Calculations on a two-dimensional structure of orthorhombic SSe3Zr2 (Pmn21) (2-layer) with r²SCAN+D3(BJ) yield a theoretical smallest direct gap of 0.866 eV.
Calculations on the (11-20) surface plane of rhombohedral I2RbTl (R3m) (12.3 Å slab) with r2SCAN yield a theoretical smallest direct gap of 3.229 eV.
With HSE06, we obtain for the (1 0 0) surface plane of orthorhombic Cd2HgSe2Te (Imm2) (11.0 Å slab) a theoretical smallest direct gap of 1.469 eV.
With HSE06, we obtain for the (1 1 0) surface plane of cubic AsRhZr (F-43m) (10.7 Å slab) a theoretical smallest direct gap of 0.467 eV.
With HSE06, we obtain for the (1 0 1) surface plane of tetragonal O4SiZn2 (I-42m) (4.0 Å slab) a theoretical smallest direct gap of 4.655 eV. Experiment gives bulk O4SiZn2 (willemite, R-3) a band gap of 5.4 eV.
With HSE06, we obtain for the (11-20) surface plane of rhombohedral MgPb3S2Se2 (R3m) (6.2 Å slab) a theoretical smallest direct gap of 1.210 eV.
With HSE06, we obtain for the (1 0 0) surface plane of orthorhombic BeHg2Te3 (Cmc21) (19.6 Å slab) a theoretical smallest direct gap of 1.598 eV.
Calculations on the (1 1 0) surface plane of tetragonal AuC2K (P4/mmm) (12.0 Å slab) with TPSS yield a theoretical smallest direct gap of 2.137 eV.
With PBEsol, we obtain for the (100) surface of Ca4BiTe2Br (I4/mmm) (12.5 Å film) a theoretical smallest direct gap of 1.141 eV.
With HSE06, we obtain for the (11-20) surface plane of trigonal GeO6SiSn (P312) (9.6 Å slab) a theoretical smallest direct gap of 3.458 eV.
With GW (G0W0@r²SCAN), we obtain for the (1 1 0) surface plane of monoclinic F4O2Rb2Te (C2/m) (10.4 Å slab) (remark: doubtful) a theoretical smallest direct gap of 7.453 eV.
Calculations on the (1 1 0) surface plane of cubic BaF6Si (Fm-3m) (6.0 Å slab) with HSE12+SOC yield a theoretical smallest direct gap of 8.063 eV.
Calculations on the (001) surface of CsBH4 (F-43m) (7.2 Å film) with evGW0@r²SCAN (remark: doubtful) yield a theoretical smallest direct gap of 9.439 eV.
With r²SCAN+D4, we obtain for CsI2Br (Pnma) a theoretical smallest direct gap of 2.262 eV.
With HSE06, we obtain for the (100) surface of AgZnPO4 (I-4) (10.2 Å film) a theoretical smallest direct gap of 3.872 eV.
With r2SCAN, we obtain for a two-dimensional structure of monoclinic I4LiY (P2/m) (1-layer slab) a theoretical smallest direct gap of 2.715 eV.
Calculations on tetragonal KO4Rb2Tc (I-4) with OFR2 yield a theoretical smallest direct gap of 1.262 eV.
Calculations on the (11-20) surface plane of rhombohedral Ge4S4SnTe (R3m) (7.8 Å slab) with r2SCAN yield a theoretical smallest direct gap of 1.032 eV.
With HSE06, we obtain for the (010) surface of Cs2Al2P2S (C2/m) (4.0 Å film) a theoretical smallest direct gap of 2.356 eV.
Calculations on the (11-20) surface plane of rhombohedral AlInSe2 (R3m) (7.4 Å slab) with HSE06 yield a theoretical smallest direct gap of 1.339 eV.
Calculations on the (0 0 1) surface plane of monoclinic Li4O5Se (C2/c) (7.8 Å slab) with HSE06 yield a theoretical smallest direct gap of 5.030 eV.
Calculations on a two-dimensional structure of rhombohedral Br6Tl2Zr (R-3) (2-layer) with r²SCAN+rVV10 yield a theoretical smallest direct gap of 3.045 eV.
With HSE06, we obtain for the (1 0 0) surface plane of orthorhombic Al3As3Ga2Sb2 (Imm2) (4.1 Å slab) a theoretical smallest direct gap of 1.655 eV.
Calculations on the (0 1 0) surface plane of orthorhombic CdHg3MgTe5 (Imm2) (9.2 Å slab) with MS1 yield a theoretical smallest direct gap of 1.010 eV.
Calculations on the (0 0 1) surface plane of monoclinic CaO6V2 (C2/c) (11.1 Å slab) with r²SCAN+D3(BJ) yield a theoretical smallest direct gap of 3.053 eV.
With MS-B86bl, we obtain for tetragonal AgBr2Cs (P4/nmm) a theoretical smallest direct gap of 2.563 eV.
With rev-vdW-DF2, we obtain for a two-dimensional structure of monoclinic Ga3InSSe3 (Pm) (1-layer slab) a theoretical smallest direct gap of 1.772 eV.
With PBEsol, we obtain for Ca3Al2O6 (I4/mmm) a theoretical smallest direct gap of 2.708 eV.
Calculations on the (1 0 0) surface plane of beta-AgGaO2 (5.5 Å slab) with r²SCAN+rVV10 yield a theoretical smallest direct gap of 1.050 eV. When bulk AgGaO2 (β, cristobalite structure, Pna21) is measured, the band gap is 2.18 eV.
Calculations on orthorhombic Cd2STe (Pmn21) with HSE06 yield a theoretical smallest direct gap of 1.222 eV.
Calculations on a two-dimensional structure of rhombohedral STeW (R3m) (2-layer) with LDA (remark: doubtful: the gap is so narrow that the bands may be crossed or inverted) yield a theoretical smallest direct gap of 1.552 eV.
With rev-vdW-DF2, we obtain for a sheet of RhPoAt (C2/m) (2 layers) a theoretical smallest direct gap of 0.642 eV.